First-principles data

| Formula | System | Method | Remark | Result |
|---|---|---|---|---|
| HfO2 glass | Gd substitutional on Hf (GdHf), mean value for the sites sampled | HSE06 | this method failed its lab check; a learned potential made the glass; the carrier often lies away from the defect | acceptor ionization energy (0/-) 1.16 eV; acceptor level (0/-) below E_c 4.45 eV |
| amorphous In58Sn42 oxide | - | r2SCAN+rVV10 | a learned potential made the glass | harmonic vibrational heat capacity per unit mass at 100 K 0.160 J g⁻¹ K⁻¹; harmonic vibrational heat capacity per unit mass at 150 K 0.234 J g⁻¹ K⁻¹; harmonic vibrational heat capacity per unit mass at 200 K 0.292 J g⁻¹ K⁻¹; harmonic vibrational heat capacity per unit mass at 250 K 0.334 J g⁻¹ K⁻¹; harmonic vibrational heat capacity per unit mass at room temperature 0.365 J g⁻¹ K⁻¹; harmonic vibrational heat capacity per unit mass at 400 K 0.403 J g⁻¹ K⁻¹ |
| amorphous In20As8Te72 | - | r2SCAN with HSE06's shift | a learned potential made the glass | real part of the refractive index at 1550 nm 4.398 |
| amorphous SiO2 | interstitial Au | HSE06 | this method failed its lab check; a learned potential made the glass; HSE06 spreads holes too much in silica; often metastable | standard deviation of the (+2/+1) charge transition level above the VBM across sites 0.18 eV |
| Si3N4 glass | Bi substitutional on Si (BiSi), mean value for the sites sampled | HSE06 | this method missed its lab check in oxides; a learned potential made the glass; only 2 of 6 sites gave a value | unrelaxed charge transition level from E_VBM, -2 → -1 in the -2 geometry 2.28 eV; vertical defect level below E_c, charge state -2 to -1 1.99 eV |
| tantalum titanium zirconium oxide glass (Ti/(Ta+Ti+Zr) = 0.26, Zr/(Ta+Ti+Zr) = 0.1) | - | r2SCAN | a learned potential made the glass | ε(0) 22.573 |
| silicon tantalum oxide glass (Si0.77Ta0.23O2.115) | - | HSE06 | a learned potential made the glass | computed energy gap including band tails 5.429 eV |
| Hf-Ti-Si-O glass (cation ratio Hf:Ti:Si = 59:31:10) | - | r2SCAN+rVV10 | a learned potential made the glass | Cahill-Watson-Pohl minimum thermal conductivity at room temperature 0.97 W/m·K; glass-limit thermal conductivity from Cahill's formula for T ≫ Θ_D 1.1 W/m·K; longitudinal acoustic velocity 5.12 km s⁻¹; shear wave velocity 2.62 km s⁻¹ |